DFT results

Within r²SCAN+rVV10, La6BiAs3P2 (C2/m, No. 12) is found to have a minimum lanthanum–arsenic bond distance d_min of 3.02 Å, a minimum lanthanum–phosphorus bond distance d_min of 3.03 Å and a minimum lanthanum–bismuth bond distance d_min of 3.20 Å. CsCeCo2Br8 (R-3, No. 148) was studied in r²SCAN+U+rVV10, where its minimum cobalt–bromine bond distance d_min equals 2.34 Å, its minimum cerium–bromine bond distance d_min equals 2.92 Å and its minimum cesium–bromine bond distance d_min equals 3.86 Å. Within DFT-r2SCAN, NdBi(PO4)2 (I-4m2, No. 119) is found to have a minimum phosphorus–oxygen bond distance d_min of 1.54 Å, a minimum bismuth–oxygen bond distance d_min of 2.42 Å and a minimum neodymium–oxygen bond distance d_min of 2.42 Å. Within r²SCAN+rVV10, Cs3Li2ScBr8 (P-3m1, No. 164) is found to have a minimum lithium–bromine bond distance d_min of 2.32 Å, a minimum scandium–bromine bond distance d_min of 2.64 Å and a minimum cesium–bromine bond distance d_min of 3.35 Å. Cs2CrBrCl5 (Fmm2) was studied in r²SCAN+U+rVV10, where its minimum chromium–chlorine bond distance d_min equals 2.27 Å, its minimum chromium–bromine bond distance d_min equals 2.62 Å and its minimum cesium–chlorine bond distance d_min equals 3.45 Å. Within DFT-r2SCAN, U4PdGa12 (Im-3m, No. 229) is found to have a minimum palladium–gallium bond distance d_min of 2.54 Å, a Ga–Ga nearest-neighbor distance of 2.79 Å and a minimum uranium–gallium bond distance d_min of 3.05 Å. Rb2Pd3HfS6 (Fmmm, No. 69) was studied in DFT-r2SCAN, where its minimum palladium–sulfur bond distance d_min equals 2.34 Å, its minimum hafnium–sulfur bond distance d_min equals 2.56 Å and its minimum rubidium–sulfur bond distance d_min equals 3.27 Å. LaPdCd (P-62m, No. 189) was studied in DFT-r2SCAN, where its minimum palladium–cadmium bond distance d_min equals 2.81 Å and its minimum lanthanum–palladium bond distance d_min equals 3.13 Å. C20H14N2O (P-1, No. 2) was studied in r²SCAN+rVV10, where its minimum carbon–hydrogen bond distance d_min equals 1.08 Å, its minimum carbon–oxygen bond distance d_min equals 1.23 Å, its N–N nearest-neighbor distance equals 1.34 Å, its minimum carbon–nitrogen bond distance d_min equals 1.35 Å and its C–C nearest-neighbor distance equals 1.37 Å. TlTi2F7 (Cmmm, No. 65) was studied in r²SCAN+U, where its minimum titanium–fluorine bond distance d_min equals 1.99 Å and its minimum thallium–fluorine bond distance d_min equals 2.85 Å. Within DFT-r2SCAN, SrNiRuGe2 (I-4m2) is found to have a minimum nickel–germanium bond distance d_min of 2.40 Å, a minimum ruthenium–germanium bond distance d_min of 2.40 Å and a minimum strontium–germanium bond distance d_min of 3.26 Å. Within DFT-r2SCAN, LaHf2Co9 (R-3m, No. 166) is found to have a Co–Co nearest-neighbor distance of 2.38 Å, a minimum hafnium–cobalt bond distance d_min of 2.81 Å and a minimum lanthanum–cobalt bond distance d_min of 2.87 Å. USbS4 (P2/m, No. 10) was studied in r²SCAN+rVV10, where its minimum uranium–sulfur bond distance d_min equals 2.58 Å and its minimum antimony–sulfur bond distance d_min equals 2.72 Å. Within DFT-r2SCAN, Ho2CuGe6 (Amm2, No. 38) is found to have a minimum copper–germanium bond distance d_min of 2.30 Å, a Ge–Ge nearest-neighbor distance of 2.46 Å and a minimum holmium–germanium bond distance d_min of 2.97 Å. Within DFT-r2SCAN, Na3PuS4 (P2/c, No. 13) is found to have a minimum plutonium–sulfur bond distance d_min of 2.56 Å and a minimum sodium–sulfur bond distance d_min of 2.79 Å. NaLi3Th2Se6 (C2/m, No. 12) was studied in DFT-r2SCAN, where its minimum lithium–selenium bond distance d_min equals 2.66 Å, its minimum thorium–selenium bond distance d_min equals 2.75 Å and its minimum sodium–selenium bond distance d_min equals 3.00 Å. Within r²SCAN+rVV10, Ta2NiTe7 (C2/m, No. 12) is found to have a minimum nickel–tellurium bond distance d_min of 2.59 Å and a minimum tantalum–tellurium bond distance d_min of 2.67 Å. VMo2Ir3 (Pmmm, No. 47) was studied in DFT-r2SCAN, where its Ir–Ir nearest-neighbor distance equals 2.68 Å, its minimum vanadium–iridium bond distance d_min equals 2.71 Å, its minimum vanadium–molybdenum bond distance d_min equals 2.72 Å and its minimum molybdenum–iridium bond distance d_min equals 2.73 Å. Sc7GaS5 (Cmcm, No. 63) was studied in DFT-r2SCAN, where its minimum scandium–sulfur bond distance d_min equals 2.52 Å and its minimum scandium–gallium bond distance d_min equals 2.77 Å. MnCuAuZn (F-43m) was studied in DFT-r2SCAN, where its minimum copper–gold bond distance d_min equals 2.65 Å, its minimum manganese–copper bond distance d_min equals 2.65 Å and its minimum manganese–zinc bond distance d_min equals 2.65 Å. Ba3CdIrO6 (R-3c, No. 167) was studied in DFT-r2SCAN, where its minimum iridium–oxygen bond distance d_min equals 2.04 Å, its minimum cadmium–oxygen bond distance d_min equals 2.36 Å and its minimum barium–oxygen bond distance d_min equals 2.69 Å. Cs4HTeBr (I4mm) was studied in r²SCAN+rVV10, where its minimum cesium–hydrogen bond distance d_min equals 2.87 Å, its minimum cesium–tellurium bond distance d_min equals 3.69 Å and its minimum cesium–bromine bond distance d_min equals 3.71 Å. Rb3Na3CdBr8 (R-3m, No. 166) was studied in r²SCAN+rVV10, where its minimum cadmium–bromine bond distance d_min equals 2.82 Å, its minimum sodium–bromine bond distance d_min equals 2.97 Å and its minimum rubidium–bromine bond distance d_min equals 3.36 Å. Within DFT-r2SCAN, Ra2CrH6 (Fm-3m, No. 225) is found to have a minimum chromium–hydrogen bond distance d_min of 1.78 Å and a minimum radium–hydrogen bond distance d_min of 2.94 Å.